DFT results

[HSE] P₂S₆Th in P4₂/m, No. 84: Young's modulus in HSE06 = 26 GPa, shear modulus = 10 GPa, bulk modulus = 21 GPa, shear modulus of the softest plane and direction = 3.4 GPa, share of the volume's shrinking that falls along the least compressible direction = 5.3 %
[HSE] CrErO₆Te in P3̄1c, No. 163: Young's modulus in HSE06 = 223 GPa, shear modulus in HSE06 = 87 GPa, bulk modulus = 169.2 GPa